DFT results

(cyclopentadienyl)tris(dimethylamido)hafnium adsorbed on a full inhibitor layer of aniline (bound by aniline + OH* → C6H6N* + H2O; 4.2 per nm²), less one molecule per cell, on amorphous HfO2 surface with an OH density of 6.7 nm⁻² (cell footprint 1.19 nm²) was studied in transition-state theory on optB88-vdW//r2SCAN+rVV10 (remark: not checked against measurements; one patch of a glass that a learned potential made; with estimated vibrations), where its Arrhenius activation energy of molecular desorption (250 °C) equals 0.95 eV, its log10 of the rate constant of molecular desorption in s⁻¹ (150 °C) equals 7.7, its log10 of the rate constant of molecular desorption in s⁻¹ (250 °C) equals 9.9 and its log10 of the rate constant of molecular desorption in s⁻¹ (350 °C) equals 11.4.
Within r2SCAN ΔSCF, an Ir-for-Si substitution in zincblende SiGe [F-43m] (an ordered alloy, charge +1, atom: Si with 4 Ge at 2.40 to 2.42 Å, 3.9 Å from the defect) (remark: such values missed their lab check; one k-point can split like atoms by about 0.3 eV; the frozen core may make Si's shifts 10 to 20% too large) is found to have a core-level Si 2p binding-energy shift (relative to the perfect crystal) of 0.18 eV, an initial-state part of the Si 2p shift (relative to the perfect crystal) of 0.22 eV and a final-state (screening) part of the Si 2p shift (relative to the perfect crystal) of -0.04 eV.
Within rev-vdW-DF2, the Zn(C2H5) adsorbate on Ir(111) (remark: this method missed its lab check) is found to have a formation energy (against Zn(s), CH4(g) and H2(g)) of 0.38 eV.
Within PBE0-D3(BJ)//ωB97X-D3(BJ), gaseous SiH(NEt2)2 (name: bis(diethylamido)hydridosilicon) (remark: not checked against measurements) is found to have a vertical ionization energy of 6.50 eV, an adiabatic ionization energy of 5.27 eV, a vertical electron affinity of 0.17 eV, an adiabatic electron affinity of 0.97 eV and an anion vertical detachment energy of 1.77 eV.